We ran r²SCAN on TiF4 in I4/mmm and found that its net magnetic moment is 0.00 μB per atom. When ZnSiAs2 in P-42c, no. 112 is calculated with r²SCAN+rVV10, the formation energy is -0.24 eV per atom. When ZnSiAs2 (I-42d) is measured, the formation enthalpy is -92.9 kJ/mol, or -0.241 eV/atom. We ran r²SCAN on PdPo3Te2 in P-3m1, no. 164 and found that its net magnetic moment is 0.00 μB per atom. When AuAlTe2 in Ibam, no. 72 (temperature: 300, carriers: electrons, doping: 19) is calculated with r²SCAN's bands with HSE06's correction to the gap (with spin-orbit coupling), the calculated band gap with spin-orbit coupling is 1.45 eV. We ran GGA-PBEsol on half-Heusler MgNiSb (wavelength: 555, thickness: 10) and found that its least plasma energy over polarisations is 5.90 eV, its ratio of the second-greatest to the greatest of the three principal plasma energies is 1, its reflectance at 555 nm is 22 %, its plasmonic quality −ε1/ε2 at 555 nm is 0.00, its lightness L* is 57 and its redness a* is 12. We ran perturbation theory (r²SCAN) on trigonal Cs3Bi2Br9 (temperature: 300, bands: hse06, carriers: holes, doping: 19) and found that its electronic permittivity, as AMSET was given it is 3.9. We ran a calculation of effective masses (r²SCAN on HSE06's structure, without spin-orbit coupling) on RbTlH2S2 in Pm, no. 6 and found that its hole mass in the lightest direction is 0.37 mₑ, its hole mass in the heaviest direction is 0.89 mₑ, its holes' distance to the next band at their edge is 1.22 eV, its electrons' least distance to the next band, among the states near their edge is 1.02 eV and its holes' least distance to the next band, among the states near their edge is 1.13 eV. We ran Boltzmann equation in PET-MAD, on a structure that the potential relaxed and DFT didn't on BaInPF in R-3m, no. 166 (temperature: 300) and found that its mean lattice thermal conductivity at 300 K by the Boltzmann equation in a learned potential is 6.79 W/(m K), its lattice thermal conductivity in its best direction at 300 K by the Boltzmann equation in a learned potential is 7.25 W/(m K), its lattice thermal conductivity in its worst direction at 300 K by the Boltzmann equation in a learned potential is 5.88 W/(m K), its ratio of the best direction's lattice thermal conductivity to the worst's at 300 K by the Boltzmann equation in a learned potential is 1.23, its mean lattice thermal conductivity with one isotope of each element at 300 K by the Boltzmann equation in a learned potential is 6.82 W/(m K) and its mean width of the phonons, as a share of their frequency, at 300 K by the Boltzmann equation in a learned potential is 1.5 %.